Calculated properties

HISS run on monoclinic hafnium oxide, Ti_{Hf}, net spin moment: 1 μB for charge -1, 2 μB for charge -2 (remark: such values missed their lab check) finished: Franck–Condon relaxation energy in charge state -1 after a vertical transition from charge state -2 = 1.05 eV, S_HR in charge state -1, from the geometry of charge state -2 = 17, effective vibrational quantum ħΩ at charge -1 along the generalized coordinate Q between charge states -1 and -2 = 56 meV, Franck–Condon relaxation energy in charge state -2 after a vertical transition from charge state -1 = 1.00 eV, S_HR in charge state -2, from the geometry of charge state -1 = 17, effective vibrational quantum ħΩ at charge -2 along the generalized coordinate Q between charge states -1 and -2 = 52 meV